Simulation summary

compound  symmetry  case  theory  remark  result
BaLiN  I4mm  -  DFT (PBEsol)  doubtful  mean high-frequency relative permittivity 9.054; static refractive index n(0) averaged over directions 3.009
Ag₂Li₂ZrO₄  C2/m  -  DFT (PBEsol)  -  mean high-frequency relative permittivity 5.239; static refractive index n(0) averaged over directions 2.289
Ca2SnTe3  Immm  +2% uniaxial strain along [010]  DFT (PBEsol)  doubtful  mean high-frequency relative permittivity 11.99; static refractive index n(0) averaged over directions 3.462
Ba₃Sc₂Cu₂O₅Te₂  I4/mmm  -  DFT (r2SCAN)  -  mean high-frequency relative permittivity 6.158; static refractive index n(0) averaged over directions 2.482
Ba₂MgWO₆  Fm3̄m  on the lattice of Ba2CdWO6  DFT (LDA)  -  mean high-frequency relative permittivity 4.506; static refractive index n(0) averaged over directions 2.123; linear birefringence (e-ray index minus o-ray index) 0.000
ordered Mg₀.₅Cd₀.₅Se  P4̄m2  +0.75% biaxial strain in the (100) plane  DFT (PBEsol)  doubtful  mean high-frequency relative permittivity 6.015; static refractive index n(0) averaged over directions 2.453
Ga₄SeSTe₄  P1  -  DFT (PBEsol)  doubtful  mean high-frequency relative permittivity 9.493; static refractive index n(0) averaged over directions 3.081
Zn2SiTe4  I-42m  -  DFT (r2SCAN)  -  mean high-frequency relative permittivity 8.063; static refractive index n(0) averaged over directions 2.840
SrAgPO4  I-4  -  AM05  -  mean high-frequency relative permittivity 2.754; static refractive index n(0) averaged over directions 1.660; linear birefringence (e-ray index minus o-ray index) -0.027
PbCdSTe  R3m  -  DFT (PBEsol)  doubtful  mean high-frequency relative permittivity 9.432; orientation-averaged phonon thermal conductivity at 300 K 1.316 W/(m K); 300 K lattice thermal conductivity (LTC) transverse to the c axis 1.406 W/(m K); lattice thermal conductivity in the c direction at 300 K 1.134 W/(m K); direction-averaged lattice contribution to the thermal conductivity at 300 K with every element isotopically pure 1.319 W/(m K); static refractive index n(0) averaged over directions 3.071
AgAuTlBiCl₆  R3  -  DFT (PBEsol)  -  mean high-frequency relative permittivity 4.619; static refractive index n(0) averaged over directions 2.149
Ga2Al2B3As7  I-4m2  -  DFT (PBEsol)  doubtful  mean high-frequency relative permittivity 12.09; orientation-averaged phonon thermal conductivity at 300 K 33.50 W/(m K); 300 K lattice thermal conductivity (LTC) transverse to the c axis 40.99 W/(m K); direction-averaged lattice contribution to the thermal conductivity at 300 K with every element isotopically pure 34.66 W/(m K); static refractive index n(0) averaged over directions 3.478